Simulation summary

Pd2TeSe3 (Pc) (-3% biaxial strain in the (001) plane) was studied in optB88-vdW, where its density of states within about 0.4 eV of the Fermi energy equals 0.506 states/eV per atom. Within LDA, HfZrNb2O8 (I-4) (remark: doubtful) is found to have a density of states within about 0.4 eV of the Fermi energy of 0.613 states/eV per atom. Within LDA, Y2Sc5InN8 (C222) is found to have a cell volume per atom of 11.9 A^3/atom. Within PBEsol, PtCo7Ge7Si (Cm) (-3% biaxial strain in the (010) plane, other dimensions held) is found to have a mean nearest-neighbour distance of 2.274 angstrom, a minimum first-shell distance around Co of 2.240 angstrom and a maximum first-shell bond length around cobalt of 2.893 angstrom. Within PBEsol, CaCdSn2 (P4/mmm) (remark: doubtful) is found to have a mean carrier speed at the Fermi energy of 7.058 10⁵ m/s. GaAlB2N4 (P3m1) was studied in revPBE, where its hole conductivity effective mass (directional harmonic mean) equals 1.115 m_0. LiBaGaF6 (P312) was studied in PBE, where its isotropic shear modulus μ (Hill approximation) equals 22.01 GPa, its VRH Young's modulus equals 57.53 GPa, its C11 equals 77.49 GPa, its C12 equals 32.57 GPa and its C13 equals 36.19 GPa. Cr2HfCN2 (P3m1) was studied in PBE, where its net spin moment equals 0.66 μB per atom.